Computed values

We ran r2SCAN+rVV10 on a Mg atom (in C6H18HfMgN3O; bonded to O and N, and to 2 O of the surface) of the adsorbed product of the step Mg-O-H* + Hf(NMe2)4 → Mg-O-Hf(NMe2)3* + HNMe2 (earlier: MgCp2 binds at O-H and loses Cp as CpH, then H2O replaces the grafted group's Cp with OH, releasing CpH) on (101)-oriented α-cristobalite SiO<sub>2</sub> with a single-silanol surface concentration of 4.9 × 10¹⁴ cm⁻² (coverage 0.61 per nm²) (remark: the product may have lower forms) and found that its r(Mg-O) is 1.95 angstrom, its r(Mg-N) is 2.19 angstrom, its shortest Mg(adsorbate)–O(surface) bond length is 1.85 angstrom, its longest adsorbate–surface Mg–O bond is 2.08 angstrom and its Δz above the uppermost heavy atom of the adsorbate-free surface is 0.7 angstrom.